First-principles data

AgPb4O4Cl [P4/n] by r2SCAN+rVV10 → effective mass of conduction electrons within the a–b plane 0.59 m₀, m_e* along c 0.79 m₀
Ba₂Sn(OH)₈ [P2₁/c] by DFT-r2SCAN → effective mass of electrons at an angle of 6° to the crystallographic a axis 0.45 m₀, electron effective mass along the b axis 0.46 m₀, electron effective mass along a direction 6° from the reciprocal axis c* 0.49 m₀
Tl₂SrO₄ [Pnma] by DFT-r2SCAN → effective electron mass in the a direction 0.17 m₀, electron effective mass along the b axis 0.18 m₀, m_e* along c 0.21 m₀
Ba₇Zr(BO₃)₆ [R-3] by DFT-r2SCAN → effective mass of conduction electrons within the a–b plane 4.7 m₀, m_e* along c 4.1 m₀